bare W(110), Mo(CO)6 adsorbed on a full inhibitor layer of pyrrole (bound by pyrrole → C4H4N* + ½ H2; 4.7 per nm²), less one molecule per cell,, 1.48 nm² cell / r2SCAN+rVV10 (remark: not checked against measurements) / molecular adsorption energy (negative if bound): -0.93 eV
α-cristobalite SiO2(101) with 4.9 NH2 per nm², HfCl4 adsorbed, 1.63 nm² cell / optB88-vdW//r2SCAN+rVV10 (remark: not checked against measurements; the slab has a lower form; the surface is metastable, as it has a lower form) / molecular adsorption energy (negative if bound): -1.67 eV